Simulation summary

[DFT-r2SCAN] Pd5Ag2 (C2/c, no. 15), lead-for-silver substitution (PbAg), 25% Pb-doped: mean density of states in a window of roughly ±0.4 eV centred on EF = 0.941 states/eV per atom
[r²SCAN+SOC] Ag2CuSbS4 (I-42m, no. 121): mean density of states in a window of roughly ±0.4 eV centred on EF = 0.177 states/eV per atom